1. GeAs (space group C2/m, #12): r2SCAN shear modulus G 13 GPa, Young's modulus 31 GPa
2. Sc2InS (space group R-3m): r2SCAN shear modulus G 46 GPa, Young's modulus 117 GPa
3. TiSb2 (space group C2/m, #12): r²SCAN+rVV10 shear modulus G 40 GPa, Young's modulus 104 GPa
4. Sc4O4N (space group R-3m): r2SCAN shear modulus G 85 GPa, Young's modulus 220 GPa
5. Fe9Si12B3O40NH8 (space group Cm, #8): r²SCAN+U+rVV10 shear modulus G 14 GPa, Young's modulus 39 GPa
6. Cu5Si (space group C2/m, #12): r2SCAN shear modulus G 56 GPa, Young's modulus 151 GPa
7. RbNaNi2Rh2AlSi3 (space group P4mm, #99): r²SCAN+rVV10 shear modulus G 24 GPa, Young's modulus 61 GPa
8. TiPt5Si (space group I4/mmm, #139): r2SCAN shear modulus G 99 GPa, Young's modulus 262 GPa